Calculated properties

r²SCAN+U and HSE06 predicts that CaY2MoO6 [P1, No. 1] has a maximum polar-mode LO frequency ωLO of 684 cm^-1.

r²SCAN+U and HSE06 gives Na2TiCl4 [Pbam, No. 55] a maximum polar-mode LO frequency ωLO of 306 cm^-1.

r2SCAN predicts that Ba2Pd(PO4)2 [C2/m] has a maximum polar-mode LO frequency ωLO of 1159 cm^-1.

r²SCAN+rVV10 and HSE06 gives BaGd2S4 [Pnma, No. 62] a maximum polar-mode LO frequency ωLO of 332 cm^-1.

r²SCAN+U and HSE06 predicts that BiMnO(PO4) [P21/c] has a maximum polar-mode LO frequency ωLO of 1112 cm^-1.

r2SCAN gives Na4MgSi2Se6 [C2, No. 5] a maximum polar-mode LO frequency ωLO of 532 cm^-1.

r²SCAN and r²SCAN+rVV10 predicts that K2PtCl6-type rubidium hexachlorotellurate has a maximum polar-mode LO frequency ωLO of 302 cm^-1.

r2SCAN predicts that cristobalite-type BAsO4 [I-4] has a maximum polar-mode LO frequency ωLO of 1112 cm^-1.

r2SCAN predicts that sodium orthostannate (Na4SnO4) [P-1, No. 2] has a maximum polar-mode LO frequency ωLO of 703 cm^-1.

r²SCAN+U and HSE06 gives Sm2Mo2O7 [I41/a, No. 88] a maximum polar-mode LO frequency ωLO of 666 cm^-1.

r²SCAN and r²SCAN+rVV10 predicts that Rb2CuVS4 [Fddd, No. 70] has a maximum polar-mode LO frequency ωLO of 498 cm^-1.

r2SCAN gives perovskite potassium magnesium hydride a maximum polar-mode LO frequency ωLO of 1307 cm^-1.